LDA gives tetragonal Hg5S2Se2Te [I-4m2] (remark: doubtful: it includes the strain energy of another functional's geometry) a formation energy per atom of -0.13 eV atom⁻¹.
PET-OMAD-S (machine-learned potential) predicts that hexagonal tin monocarbide [P63mc] has a formation energy per atom of 0.76 eV atom⁻¹.
r2SCAN gives CuSeO4 [Cmcm] (remark: doubtful: it includes the strain energy of another functional's geometry) a formation energy per atom of -0.67 eV atom⁻¹. Experiment gives CuSeO4 (phase not stated) a formation enthalpy of -480.33 kJ/mol (single crystal, 298 K, solution calorimetry).
PET-OMat-S (machine-learned potential) predicts that hexagonal Na6SiS [P-6m2] has a formation energy per atom of -0.28 eV atom⁻¹.
LAK predicts that rhombohedral PbBi [R-3m] has a formation energy per atom of 0.15 eV atom⁻¹.
PET-MAD-S 1.6+D3(BJ) (machine-learned potential) predicts that 3C-carborundum has a formation energy per atom of -0.37 eV atom⁻¹. In experiments on it, the formation enthalpy is -65.3 kJ/mol (β, cubic, 298 K).
vdW-DF-cx gives hexagonal MoReSe4 [P-6m2] (remark: doubtful: it includes the strain energy of another functional's geometry) a formation energy per atom of -0.33 eV atom⁻¹.
PBE+D4 gives NaBaIn3P4 [P-43m] a formation energy per atom of -0.22 eV atom⁻¹.
LDA predicts that Cd2HgZnSe4 [Cm] (remark: doubtful: it includes the strain energy of another functional's geometry) has a formation energy per atom of -0.40 eV atom⁻¹.
PET-OMat-S (machine-learned potential) predicts that hexagonal Ni3Cu [P-6m2] has a formation energy per atom of 0.04 eV atom⁻¹.
rSCAN gives monoclinic TaNbO5 [Pm] (remark: doubtful: it includes the strain energy of another functional's geometry) a formation energy per atom of -3.00 eV atom⁻¹.
PBE+D3(BJ) gives InGa2AlO6 [Cm] (remark: doubtful: it includes the strain energy of another functional's geometry) a formation energy per atom of -1.98 eV atom⁻¹.